Crystal  Space group  Functional  ion-clamped dielectric constant (r²SCAN)
orthorhombic ZnIn2HfN4  Pmn2_1  r²SCAN  6.21
Ca2Sn3O8  R-3m  r²SCAN  3.43
ZnBe2Se3  Cc  r²SCAN  5.87
monoclinic lutetium pyrosilicate (Lu2Si2O7)  C2/m  r²SCAN  3.10
trigonal LiAl3SiAs2  P3m1  r²SCAN  9.83
W2TeSe3  P3m1  r²SCAN  12.59
monoclinic YGeO2(AsO4)  P2_1/m  r²SCAN  3.50
monoclinic magnesium dimolybdate (MgMo2O7)  P2_1  r²SCAN  2.81